DFT results

We ran r2SCAN+rVV10 on the reaction OctSH → C8H17S* + H* (by C-H scission; OctSH = 1-octanethiol) on bare W(110) (1.48 nm² cell) (remark: crowded by its periodic images) and found that its C-H distance at the transition state (a bond that the reaction breaks) is 1.54 Å and its lower bound on the transition state's imaginary frequency is 1138 cm-1. When the etch step (*Si)2(*SiCl)CCl + HCl(g) → (*Si)(*SiCl)CHCl + *SiCl (HCl breaking the C-Si back bond; C in place of the reacting Si atom) on Si(100)(2×1) with two Cl atoms per dimer (one on each Si) (simulation box with 1.18 nm² in-plane area) is calculated with r2SCAN+rVV10, the C-H distance at the transition state (a bond that the reaction forms) is 1.50 Å, the Si-Cl distance at the transition state (a bond that the reaction forms) is 2.69 Å, the H-Cl distance at the transition state (a bond that the reaction breaks) is 1.58 Å, the C-Si distance at the transition state (a bond that the reaction breaks) is 2.51 Å and the lower bound on the transition state's imaginary frequency is 1144 cm-1.